Simulation summary

DFT-PBEsol run on interfacial diffusion of Si at the Rh(111)/α-Al₂O₃(0001) coincidence interface with Al termination, matched at 3:1 surface cells, rotated by 30°, Al2O3 strained by -2.2% and -2.2% (remark: the same calculation in r2SCAN missed its lab check; an idealized interface; the cell's two interfaces act on each other across the thin layer) finished: vacancy-mediated migration barrier of substitutional Si on Rh sites along [1̄01], as an Si–vacancy pair = 1.25 eV, vacancy-mediated migration barrier of substitutional Si on Rh sites along [12̄1], as an Si–vacancy pair = 1.25 eV, energy barrier for Si interstitial or interstitialcy migration along [1̄01] = 2.43 eV, energy barrier for Si interstitial or interstitialcy migration along [12̄1] = 2.43 eV